RbCuBr2F [P21/m]
functional: r²SCAN+U+rVV10
rubidium electric field gradient (V_zz): 3.43 ×10²¹ V/m²
asymmetry parameter of the electric field gradient at Rb: 0.08
modulus of the rubidium nuclear quadrupole coupling e²Qq/h: 11.1 MHz
highest pure quadrupole resonance frequency of rubidium: 5.54 MHz
copper electric field gradient (V_zz): 12.7 ×10²¹ V/m²
asymmetry parameter of the electric field gradient at Cu: 0.52

LaHfTaO6 [P-31c]
functional: r2SCAN
E_form: -3.57 eV atom⁻¹